DFT results

Cl on O's site next to Zn on Al's site in alpha-Al2O3 (R-3c) (charge +1, spin 1/2, about C1 symmetry, nucleus: Al with 6 O at 1.82 to 2.01 Å, 1.87 Å from the atom with the most spin) was studied in DD-PBE0 on HSE06 geometries (remark: the isotropic part lacks core polarization), where its isotropic ²⁷Al hyperfine coupling a equals -27.6 MHz and its axial ²⁷Al hyperfine coupling b (A∥ = a + 2b) equals 1.18 MHz. Within r²SCAN on HSE06 geometries, Si on Al's site next to Ti on Al's site in wurtzite AlN (P63mc) (charge 0, spin 1, about C1 symmetry, nucleus: Al with 4 N at 1.84 to 1.90 Å, 3.16 Å from the atom with the most spin) (remark: the isotropic part lacks core polarization) is found to have an isotropic ²⁷Al hyperfine coupling a of 12.0 MHz and an axial ²⁷Al hyperfine coupling b (A∥ = a + 2b) of 0.78 MHz.